Calculated properties

| Formula | Space group | System | Theory | Remark | Result |
|---|---|---|---|---|---|
| SrAl$_2$Te$_4$ | I422 | - | HSE06 | - | lattice constant a 8.368 Å; unit cell dimension c 6.692 Å; density ρ 4.621 g/cm³; avg. NN distance r$_{NN}$ 2.756 Å; minimum atomic pair distance r$_{min}$ 2.628 Å |
| Nb$_2$CSTe | P3m1 | - | rVV10 | - | C$_{44}$ 22.51 GPa; VRH Poisson's ratio 0.238 |
| PdCu$_4$ | C2/m | (0 1 0) surface, 7.3 Å film | r2SCAN | - | density of electronic states g(E) within roughly 0.2 eV on either side of the Fermi level 0.309 states/eV per atom |
| Ta$_4$Mo$_3$ | C2/m | (1 0 0) surface, 10.1 Å film | SCAN+rVV10 | - | workfunction 4.21 eV |
| Cd$_7$HgSe$_7$Te | P3m1 | - | MACE-MPA-0 (machine-learned potential) | - | Voigt–Reuss–Hill shear modulus 13.17 GPa; Hill Young's modulus E$_H$ 35.45 GPa; C$_{11}$ 56.91 GPa; C$_{12}$ 32.62 GPa; C$_{13}$ 25.09 GPa; C$_{33}$ 66.71 GPa |
| MgHfPt$_2$Sb$_2$ | I$\bar{4}$2d | - | optB88-vdW | doubtful: it includes the strain energy of another functional's geometry | heat of formation -0.78 eV per atom |
| Co$_2$Pd$_2$Ni | I4mm | (1 1 0) surface, 5.5 Å film | HSEsol | - | theoretical bandgap 0.00 eV |
| CaPdSi | P2$_1$/c | - | PBEsol | - | density of electronic states g(E) within roughly 0.4 eV on either side of the Fermi level 0.394 states/eV per atom |
| Rh$_7$Co | Fm$\bar{3}$m | Co$_{\mathrm{Rh}}^{0}$ (next to 2 Co and 10 Rh), 32-atom cell | HISS | not the ground state; doubtful | net spin magnetization integrated over the cell 23.69 μ_B |
| La$_2$RhSe | R$\bar{3}$m | - | PBEsol | - | average volume per atom 26.6 A^3/atom |
| Ca$_2$InBi$_5$ | I4/mmm | In$_{\mathrm{Bi}}^{0}$ (next to 8 Bi and 4 Ca), 32-atom cell, from the pure elements | r²SCAN+SOC | doubtful | E$_{form}$ -0.43 eV |
| MgHgZnS$_3$ | Imm2 | (1 0 0) surface, 7.9 Å film | mTASK | - | electron affinity 3.20 eV |